Simulation summary

formula  symmetry  theory  result
Sr2AlH7 (strontium aluminum hydride)  C2/c  r2SCAN  theoretical smallest valence-to-conduction band separation at the same k-point 3.82 eV
La4Rh4O11 (lanthanum rhodium oxide)  Pm  HSE06  theoretical smallest valence-to-conduction band separation at the same k-point 0.52 eV; theoretical SOC-corrected band gap 0.48 eV; theoretical SOC-corrected minimum direct gap 0.52 eV